Simulation summary

formula; symmetry; theory; net moment [μB/atom]
SrLaFe2O6 (strontium lanthanum iron oxide); P21/m, monoclinic; r2SCAN+U; 0.00
Ba2Ir3O8 (barium iridium oxide); C2/m, monoclinic; DFT-r2SCAN; 0.00
Sr3Ta2MoO9 (strontium tantalum molybdenum oxide); P-3m1, trigonal; r2SCAN+U; 0.13
Hf-Pt-Cu compound Hf2PtCu3; P4mm, tetragonal; DFT-r2SCAN; 0.04
Sr-La compound SrLa2; P-3m1, trigonal; DFT-r2SCAN; 0.00
Tl2NpO4; I4/mmm; DFT-r2SCAN; 0.00
Sr2CoPtO6 (strontium cobalt platinum oxide); P21/c, monoclinic; r2SCAN+U; 0.50
MgZnMnO4 (magnesium zinc manganese oxide); Imma, orthorhombic; r2SCAN+U; 0.00
VHg3S2F6; C2/m, monoclinic; r2SCAN+U+rVV10; 0.08
K2NaUTe4 (potassium sodium uranium telluride); P2/m, monoclinic; r2SCAN+rVV10; 0.00
Cs2RbMoBr6 (cesium rubidium molybdenum bromide); Fm-3m, cubic; r2SCAN+U+rVV10; 0.00
NiMnFeO4 (nickel manganese iron oxide); Imma, orthorhombic; r2SCAN+U; 0.14